Calculated properties

- orthorhombic MgInAlO4 [Imma, orthorhombic]: PBEsol B0 159 GPa
- orthorhombic Zr4PdZn [Cmmm, orthorhombic]: HSE06 B0 115 GPa
- tetragonal In4GaNAs4 [I-4, tetragonal]: PBEsol B0 68 GPa
- orthorhombic ordered Cd0.25Zn0.75S0.75Se0.25 [Pmm2, orthorhombic]: PBEsol+D3(BJ)-ATM B0 75 GPa
- cubic CuPdAs [F-43m, cubic]: HSE06 B0 120 GPa
- RbKPb2S3 [Cm]: PBEsol B0 16 GPa
- orthorhombic Sr2OIBr [Ima2, orthorhombic]: PBEsol B0 28 GPa
- tetragonal Zr4RuRh [P4/mmm, tetragonal]: SevenNet-0 (machine-learned potential) B0 117 GPa